isolated slab of 6 cation layers cleaved from bulk rutile TiO2 (P42/mnm) along the (100) plane, 2×2 cell, with 5 HF taken up on each face per 54 Å² cell | one-shot HSE06 on r2SCAN+rVV10 orbitals and geometries (remark: this method missed its lab check; some molecules are loosely bound and turn easily; sensitive to the arrangement of H; the k-mesh can miss a band edge) | IP (bulk VBM, average of both sides) 7.86 eV
free-standing Hf0.5Zr0.5O2 slab (parent phase: antipolar orthorhombic Pbca, orientation: (100), cation layers: 6), indexed on a 10.0 × 5.2 × 5.1 Å cell, Hf and Zr in alternate planes, with 1 NH3 taken up on each face per 27 Å² cell | one-shot HSE06 on r2SCAN+rVV10 orbitals and geometries (remark: not checked against measurements; sensitive to the arrangement of H; the k-mesh can miss a band edge) | energy from the valence band maximum to the vacuum level (average of both surfaces) 6.19 eV | mean electron affinity of the two faces 0.72 eV | computed E_g (counting any surface states) 5.47 eV
a free-standing (111) film of 6 cation layers cut from polar orthorhombic (Pca21) ZrO2, polar axis c, 1×2 cell, with 2 × (OH⁻ added on the positive face and H⁺ added on the negative face), doped with 2 Y for Zr and 1 O vacancy per 92 Å² cell, dopants in the outermost cation layer at the polarization's negative face | r2SCAN+rVV10 (remark: not checked against measurements; includes a lasting rearrangement of the host; sensitive to the arrangement of H; the k-mesh can miss a band edge) | ionization potential (IP) on the positive-polarization side 6.50 eV | ionization energy of the negative polar surface 5.83 eV | EA of the positively polarized surface 2.30 eV | EA (negative polar face) 1.64 eV | computed E_g (counting any surface states) 4.19 eV
freestanding (110)-oriented film of GeO2 in the α-PbO2 structure (Pbcn, 4 cation layers thick), indexed on a 4.3 × 5.3 × 4.8 Å cell, with 3 H2O taken up on each face per 33 Å² cell | one-shot HSE06 on r2SCAN+rVV10 orbitals and geometries (remark: this method missed its lab check; some molecules are loosely bound and turn easily; sensitive to the arrangement of H; the k-mesh can miss a band edge) | IP (bulk VBM, average of both sides) 8.71 eV
vacuum-separated ZrO2 (101) slab containing 8 cation planes and constructed from the tetragonal structure (space group P42/nmc), indexed on a 3.6 × 3.6 × 5.2 Å cell, with 4 × (O replaced by 2 F) on each face per 45 Å² cell | r2SCAN+rVV10 (remark: not checked against measurements; it may have no barrier to the lower form; only metastable; the k-mesh can miss a band edge) | surface ionization potential on the side where the vacuum level lies lower 8.29 eV | E_EA on the low-vacuum-level side of the slab 4.03 eV
isolated slab of 4 cation layers cleaved from bulk rutile SnO2 (P42/mnm) along the (110) plane, 2×1 cell, with 2 NH3 taken up on each face per 43 Å² cell | r2SCAN+rVV10 (remark: not checked against measurements; sensitive to the arrangement of H; the k-mesh can miss a band edge) | energy from the valence band maximum to the vacuum level (average of both surfaces) 5.60 eV | mean electron affinity of the two faces 3.38 eV | computed E_g (counting any surface states) 2.21 eV
isolated slab with 6 metal-atom layers built from bulk P21/c Hf0.5Zr0.5O2 in the (-111) orientation, Hf and Zr in alternate planes, bare, doped with 2 Sc for Hf and 1 O vacancy per 44 Å² cell, dopants in the middle layers | one-shot HSE06 on r2SCAN+rVV10 orbitals and geometries (remark: not checked against measurements; the k-mesh can miss a band edge) | IP (surface with the higher vacuum level) 7.64 eV | surface ionization potential on the side where the vacuum level lies lower 7.49 eV | χ (face with higher E_vac) 2.73 eV | E_EA on the low-vacuum-level side of the slab 2.57 eV | computed E_g (counting any surface states) 4.92 eV
unsupported 6-cation-layer slab model of the (100) surface of cubic fluorite CeO2 (Fm-3m), with 1 × (O added as a peroxide) on each face per 29 Å² cell | HSE06 on r2SCAN+rVV10 geometries (remark: not checked against measurements; the k-mesh can miss a band edge) | energy from the valence band maximum to the vacuum level (average of both surfaces) 7.65 eV | mean electron affinity of the two faces 5.16 eV | computed E_g (counting any surface states) 2.50 eV